Simulation summary

Calculations on an O atom (of a hydroxyl; neighbours Zn at 2.14 Å (which has 5 O), In at 2.18 Å (5 O), In at 2.36 Å (6 O), In at 2.50 Å (6 O); H at 0.978 Å; 0.98 Å from the defect) at interstitial H (charge +1; as a hydroxyl; nearest metals In at 2.3 Å, In at 2.5 Å, In at 2.6 Å, Zn at 2.7 Å and In at 2.8 Å) in a-InGaZnO (In:Ga:Zn = 3:2:1) with r2SCAN with a full core hole (remark: such values missed their lab check; a learned potential made the glass) yield a shift of the onset of the O K-edge absorption (relative to the same atom without the defect) of 1.96 eV and a shift of the centroid of the O K-edge absorption (relative to the same atom without the defect) of 0.91 eV.
Calculations on an O atom (neighbours Ga at 1.81 Å (which has 4 O), Zn at 1.83 Å (3 O), Zn at 1.96 Å (4 O); 2.87 Å from the defect) at an O vacancy (charge +2; the missing O was bonded to 1 In, 1 Ga and 1 Zn; nearest metals Zn at 2.4 Å, Ga at 2.8 Å, In at 2.9 Å, Ga at 3.1 Å and Ga at 3.2 Å) in a-InGaZnO (In:Ga:Zn = 1:2:1) with LAK with a full core hole on r2SCAN geometries (remark: such values missed their lab check; a learned potential made the glass) yield a shift of the onset of the O K-edge absorption (relative to the same atom without the defect) of -0.31 eV and a shift of the centroid of the O K-edge absorption (relative to the same atom without the defect) of -0.18 eV.
Calculations on an O atom (neighbours Ga at 1.90 Å (which has 4 O), Ga at 1.98 Å (5 O), In at 2.20 Å (5 O), In at 2.23 Å (5 O); 2.24 Å from the defect) at an O vacancy (charge +2; the missing O was bonded to 3 In; nearest metals In at 1.9 Å, In at 2.3 Å, In at 2.3 Å, Ga at 3.0 Å and Ga at 3.5 Å) in amorphous InGaZnO₄ quenched at 3 K/ps with LAK with a full core hole on r2SCAN geometries (remark: such values missed their lab check; a learned potential made the glass) yield a shift of the onset of the O K-edge absorption (relative to the same atom without the defect) of -0.01 eV and a shift of the centroid of the O K-edge absorption (relative to the same atom without the defect) of -0.39 eV.
Calculations on the O atom (of those within 4 Å) whose 1s level changes most at an O vacancy (charge +2) in a-InGaZnO (In:Ga:Zn = 1:1:4) with r2SCAN with half a core hole (remark: such values missed their lab check; a learned potential made the glass; some sites include a lasting rearrangement of the glass) yield a shift of the onset of the O K-edge absorption (relative to the same atom without the defect, mean over the 4 sites where it's bonded to 1 Ga and 3 Zn) of 0.30 eV, a shift of the onset of the O K-edge absorption (relative to the same atom without the defect, mean over the 5 sites where it's bonded to 1 In, 1 Ga and 1 Zn) of -0.43 eV, a shift of the onset of the O K-edge absorption (relative to the same atom without the defect, mean over the 4 sites where it's bonded to 4 Zn) of -0.36 eV, a shift of the centroid of the O K-edge absorption (relative to the same atom without the defect, mean over 24 sites) of -0.16 eV, a shift of the centroid of the O K-edge absorption (relative to the same atom without the defect, lowest of 24 sites) of -1.05 eV and a shift of the centroid of the O K-edge absorption (relative to the same atom without the defect, highest of 24 sites) of 0.30 eV.
Calculations on an O atom (neighbours Ga at 1.95 Å (which has 4 O), Ga at 1.99 Å (4 O), Zn at 2.11 Å (5 O), In at 2.33 Å (5 O); 1.64 Å from the defect) at an O vacancy (charge +2; the missing O was bonded to 2 In, 1 Ga and 1 Zn; nearest metals Ga at 1.6 Å, Zn at 1.9 Å, In at 2.5 Å, In at 2.7 Å and In at 3.3 Å) in a-InGaZnO (In:Ga:Zn = 2:1:2) with LAK with a full core hole on r2SCAN geometries (remark: such values missed their lab check; a learned potential made the glass; includes a lasting rearrangement of the glass) yield a shift of the onset of the O K-edge absorption (relative to the same atom without the defect) of -1.08 eV and a shift of the centroid of the O K-edge absorption (relative to the same atom without the defect) of 0.00 eV.
With LAK with a full core hole on r2SCAN geometries, we obtain for an O atom (neighbours Ga at 1.82 Å (which has 4 O), In at 2.17 Å (6 O), Ga at 2.24 Å (5 O); 3.92 Å from the defect) at an O vacancy (charge +2; the missing O was bonded to 2 Ga and 1 Zn; nearest metals Ga at 2.2 Å, Zn at 2.5 Å, Ga at 2.9 Å, Ga at 3.0 Å and Ga at 3.2 Å) in a-InGaZnO (In:Ga:Zn = 1:4:1) (remark: such values missed their lab check; a learned potential made the glass; includes a lasting rearrangement of the glass) a shift of the onset of the O K-edge absorption (relative to the same atom without the defect) of -1.17 eV and a shift of the centroid of the O K-edge absorption (relative to the same atom without the defect) of -0.20 eV.
Calculations on an O atom (neighbours Ga at 1.90 Å (which has 5 O), In at 2.16 Å (5 O), In at 2.17 Å (6 O); 3.92 Å from the defect) at an O vacancy (charge 0; the missing O was bonded to 1 In and 2 Ga; nearest metals Ga at 1.4 Å, Ga at 1.7 Å, In at 2.3 Å, Ga at 3.5 Å and Zn at 3.6 Å) in a-InGaZnO (In:Ga:Zn = 2:3:1) with LAK with a full core hole on r2SCAN geometries (remark: such values missed their lab check; a learned potential made the glass) yield a shift of the onset of the O K-edge absorption (relative to the same atom without the defect) of -0.42 eV and a shift of the centroid of the O K-edge absorption (relative to the same atom without the defect) of -0.10 eV.
With r2SCAN with half a core hole, we obtain for an O atom (neighbours Ga at 1.81 Å (which has 4 O), Ga at 1.95 Å (5 O), In at 2.22 Å (6 O); 2.66 Å from the defect) at an O vacancy (charge 0; the missing O was bonded to 1 In and 3 Ga; nearest metals Ga at 1.6 Å, Ga at 1.7 Å, Ga at 2.3 Å, In at 2.7 Å and Ga at 3.2 Å) in amorphous In-Ga oxide (In:Ga = 1:2) (remark: such values missed their lab check; a learned potential made the glass) a shift of the onset of the O K-edge absorption (relative to the same atom without the defect) of -0.60 eV and a shift of the centroid of the O K-edge absorption (relative to the same atom without the defect) of -0.28 eV.
With r2SCAN with a full core hole, we obtain for an O atom (neighbours Zn at 1.88 Å (which has 4 O), In at 2.09 Å (5 O), In at 2.13 Å (6 O); 3.49 Å from the defect) at an O vacancy (charge +2; the missing O was bonded to 3 In; nearest metals In at 2.1 Å, In at 2.5 Å, In at 2.8 Å, Zn at 3.0 Å and Zn at 3.3 Å) in In-Zn-O in the amorphous phase (In:Zn at. ratio 2:1) (remark: such values missed their lab check; a learned potential made the glass; includes a lasting rearrangement of the glass) a shift of the onset of the O K-edge absorption (relative to the same atom without the defect) of -0.43 eV and a shift of the centroid of the O K-edge absorption (relative to the same atom without the defect) of -0.14 eV.
Calculations on an O atom (of a hydroxyl; neighbours Ga at 1.84 Å (which has 4 O), Zn at 2.03 Å (4 O); H at 0.987 Å; 0.99 Å from the defect) at interstitial H (charge +1; as a hydroxyl; nearest metals Zn at 2.3 Å, Zn at 2.4 Å, Zn at 2.4 Å, Ga at 2.6 Å and Zn at 3.1 Å) in Ga-Zn-O in the amorphous phase (Ga:Zn at. ratio 1:5) with LAK with a full core hole on r2SCAN geometries (remark: such values missed their lab check; a learned potential made the glass; includes a lasting rearrangement of the glass) yield a shift of the onset of the O K-edge absorption (relative to the same atom without the defect) of 1.90 eV and a shift of the centroid of the O K-edge absorption (relative to the same atom without the defect) of 1.42 eV.
Calculations on an O atom (neighbours Ga at 1.95 Å (which has 4 O), In at 2.23 Å (6 O), In at 2.24 Å (5 O), In at 2.35 Å (6 O); 2.42 Å from the defect) at an O vacancy (charge 0; the missing O was bonded to 2 In and 1 Ga; nearest metals In at 1.9 Å, In at 2.1 Å, Ga at 2.2 Å, In at 3.6 Å and In at 3.6 Å) in amorphous In-Ga oxide (In:Ga = 2:1) with LAK with a full core hole on r2SCAN geometries (remark: such values missed their lab check; a learned potential made the glass; it may ionize in a larger cell) yield a shift of the onset of the O K-edge absorption (relative to the same atom without the defect) of -0.53 eV and a shift of the centroid of the O K-edge absorption (relative to the same atom without the defect) of -0.20 eV.
Calculations on an O atom (neighbours In at 2.00 Å (which has 6 O), In at 2.10 Å (6 O), In at 2.10 Å (5 O); 3.4 Å from the defect) at an O vacancy (charge 0; the missing O was bonded to 2 In and 2 Zn; nearest metals Zn at 1.6 Å, In at 1.7 Å, In at 2.4 Å, Zn at 2.4 Å and Zn at 3.7 Å) in a-InGaZnO (In:Ga:Zn = 2:1:3) with r2SCAN with a full core hole (remark: such values missed their lab check; a learned potential made the glass) yield a shift of the onset of the O K-edge absorption (relative to the same atom without the defect) of -0.38 eV and a shift of the centroid of the O K-edge absorption (relative to the same atom without the defect) of 0.02 eV.
Calculations on an O atom (neighbours Zn at 1.93 Å (which has 4 O), Zn at 2.00 Å (4 O), In at 2.10 Å (5 O), Zn at 2.16 Å (5 O); 2.53 Å from the defect) at an O vacancy (charge +2; the missing O was bonded to 3 In and 2 Zn; nearest metals In at 2.5 Å, In at 2.5 Å, Zn at 2.5 Å, In at 2.6 Å and Zn at 2.7 Å) in In-Zn-O in the amorphous phase (In:Zn at. ratio 1:5) with LAK with a full core hole on r2SCAN geometries (remark: such values missed their lab check; a learned potential made the glass) yield a shift of the onset of the O K-edge absorption (relative to the same atom without the defect) of -0.51 eV and a shift of the centroid of the O K-edge absorption (relative to the same atom without the defect) of -0.22 eV.
Calculations on an O atom (neighbours In at 2.04 Å (which has 5 O), In at 2.06 Å (6 O), In at 2.10 Å (5 O); 2.69 Å from the defect) at an O vacancy (charge 0; the missing O was bonded to 3 In and 1 Ga; nearest metals In at 1.7 Å, Ga at 1.8 Å, In at 2.2 Å, In at 2.6 Å and Ga at 3.0 Å) in In-Ga-O in the amorphous phase (In:Ga at. ratio 1:1) with r2SCAN with a full core hole (remark: such values missed their lab check; a learned potential made the glass) yield a shift of the onset of the O K-edge absorption (relative to the same atom without the defect) of -0.28 eV and a shift of the centroid of the O K-edge absorption (relative to the same atom without the defect) of 0.24 eV.
Calculations on an O atom (neighbours Ga at 1.82 Å (which has 4 O), Ga at 1.83 Å (4 O), Zn at 2.02 Å (4 O); 2.28 Å from the defect) at an O vacancy (charge +2; the missing O was bonded to 3 Ga; nearest metals Ga at 2.3 Å, Ga at 2.4 Å, Ga at 2.7 Å, Zn at 2.9 Å and Ga at 3.1 Å) in Ga-Zn-O in the amorphous phase (Ga:Zn at. ratio 2:1) with r2SCAN with half a core hole (remark: such values missed their lab check; a learned potential made the glass; includes a lasting rearrangement of the glass) yield a shift of the onset of the O K-edge absorption (relative to the same atom without the defect) of 0.02 eV and a shift of the centroid of the O K-edge absorption (relative to the same atom without the defect) of -0.26 eV.
With LAK with a full core hole on r2SCAN geometries, we obtain for an O atom (neighbours Zn at 1.82 Å (which has 3 O), Zn at 1.86 Å (4 O), Zn at 1.97 Å (4 O); 3.28 Å from the defect) at an O vacancy (charge 0; the missing O was bonded to 2 Ga and 2 Zn; nearest metals Ga at 1.4 Å, Ga at 1.6 Å, Zn at 2.3 Å, Zn at 2.8 Å and Zn at 2.9 Å) in amorphous Ga-Zn oxide (Ga:Zn = 1:1) (remark: such values missed their lab check; a learned potential made the glass) a shift of the onset of the O K-edge absorption (relative to the same atom without the defect) of -0.52 eV and a shift of the centroid of the O K-edge absorption (relative to the same atom without the defect) of 0.14 eV.
Calculations on an O atom (neighbours Ga at 1.94 Å (which has 4 O), In at 2.22 Å (5 O), In at 2.22 Å (5 O), In at 2.30 Å (6 O); 1.67 Å from the defect) at an O vacancy (charge +2; the missing O was bonded to 2 In, 1 Ga and 1 Zn; nearest metals In at 2.0 Å, Ga at 2.1 Å, In at 2.6 Å, Zn at 2.8 Å and Zn at 3.2 Å) in amorphous In-Ga-Zn oxide (In:Ga:Zn = 3:1:2) with r2SCAN with half a core hole (remark: such values missed their lab check; a learned potential made the glass; includes a lasting rearrangement of the glass) yield a shift of the onset of the O K-edge absorption (relative to the same atom without the defect) of 0.29 eV and a shift of the centroid of the O K-edge absorption (relative to the same atom without the defect) of -0.46 eV.
With r2SCAN with a full core hole, we obtain for an O atom (neighbours Ga at 1.83 Å (which has 4 O), Ga at 1.95 Å (5 O), In at 2.07 Å (4 O); 2.74 Å from the defect) at an O vacancy (charge +2; the missing O was bonded to 1 In and 2 Ga; nearest metals Ga at 2.2 Å, Ga at 2.4 Å, Ga at 2.8 Å, Ga at 2.8 Å and In at 2.9 Å) in In-Ga-O in the amorphous phase (In:Ga at. ratio 1:5) (remark: such values missed their lab check; a learned potential made the glass) a shift of the onset of the O K-edge absorption (relative to the same atom without the defect) of 0.16 eV and a shift of the centroid of the O K-edge absorption (relative to the same atom without the defect) of 0.04 eV.
With LAK with a full core hole on r2SCAN geometries, we obtain for an O atom (neighbours Zn at 1.89 Å (which has 4 O), In at 2.07 Å (5 O), In at 2.14 Å (5 O), In at 2.34 Å (4 O); 2.79 Å from the defect) at an O vacancy (charge 0; the missing O was bonded to 3 In; nearest metals In at 1.5 Å, In at 1.9 Å, In at 2.7 Å, In at 2.8 Å and Zn at 2.9 Å) in In-Zn-O in the amorphous phase (In:Zn at. ratio 5:1) (remark: such values missed their lab check; a learned potential made the glass) a shift of the onset of the O K-edge absorption (relative to the same atom without the defect) of -0.22 eV and a shift of the centroid of the O K-edge absorption (relative to the same atom without the defect) of 0.02 eV.